DFT results

crystal  space group  case  method  remark  directionally averaged hole effective mass (harmonic mean) [m0]
tetragonal ordered ZnGe₀.₅Si₀.₅N₂  I-4  -  LAK  doubtful  1.355
orthorhombic Sc₂S₂Se  Immm  shear strain of +4.5% between the [001] and [100] directions  GLLB-SC  -  0.411